Crystal, Space group, Case, Method, Remark, Result
monoclinic hafnium dioxide, -, "substitutional Tc on the Hf site, overall spin moment 1 μB when the defect charge is -4, 0 μB when it is -5", DD-r2SCAN, one charge is never the lowest (negative U); such values missed their lab check, "Franck–Condon energy EFC in final charge state -4, from the ground-state geometry of initial charge state -5 0.89 eV; S (q = -4, from the q = -5 geometry) 24; effective phonon frequency ħΩ for charge state -4 in the -4/-5 configuration coordinate diagram 30 meV; Franck–Condon energy EFC in final charge state -5, from the ground-state geometry of initial charge state -4 0.85 eV; S (q = -5, from the q = -4 geometry) 23; effective phonon frequency ħΩ for charge state -5 in the -4/-5 configuration coordinate diagram 29 meV"
zinc-blende Si0.5Ge0.5, "F-43m, #216", "yttrium at the silicon position (Y_Si), ordered alloy, total magnetic moment 0 μB for q = +1 and 1 μB for q = 0", HISS, such values missed their lab check, "Franck–Condon energy EFC in final charge state 0, from the ground-state geometry of initial charge state +1 0.21 eV"